Calculated properties

| formula | space group | functional | volume per atom [A^3/atom] |
|---|---|---|---|
| K2Pt3Au | Cmcm | r²SCAN | 20.3 |
| C2O6RbSc | R-3, #148 | r²SCAN | 13.6 |
| PTeO3F3 | P21/c | r²SCAN | 14.9 |
| F4MnV | Cmmm, #65 | PBE | 13.1 |
| Gd2InNi2 | Cmmm, #65 | r²SCAN | 20.7 |
| Li2MnSe2 | Pmma, #51 | r2SCAN+rVV10 | 20.9 |
| Lu4Pt3Sb4 | P-43m, #215 | r2SCAN+rVV10 | 23.6 |
| NaAgIn2Te4 | I-42m | r2SCAN+rVV10 | 35.3 |
| C2N2NaRh | Cm, #8 | r²SCAN | 15.7 |
| Mn3O10V3 | P-1, #2 | r2SCAN+U | 11.5 |
| spinel Co2NiS4 | - | PBE | 14.6 |
| HfMnSi | P-62m, #189 | PBE | 14.7 |
| FeGdIr | Imma, #74 | PBE | 17.4 |
| As4O9 | R-3m, #166 | r2SCANh | 11.4 |
| AuC2FeO6 | P-1, #2 | r²SCAN | 11.8 |
| BeMoTe2Ti4 | I4/mcm, #140 | r²SCAN | 16.8 |
| CaLi4O3 | R-3m, #166 | r²SCAN | 9.5 |
| NaP2Pd2 | I4/mmm, #139 | r²SCAN | 16.2 |
| BrI3Ta | C2/m, #12 | r2SCAN+rVV10 | 34.6 |
| Ir2Y3 | R-3, #148 | r²SCAN | 23.4 |
| Ba3Mo2Nb2O12 | P4/mmm, #123 | r²SCAN | 13.7 |
| CClLa | C2/m, #12 | r2SCAN+rVV10 | 23.1 |
| Na2EuTa2O7 | I4/mmm | r²SCAN | 13.1 |
| F6Pb2Sn | Cm, #8 | r²SCAN | 17.5 |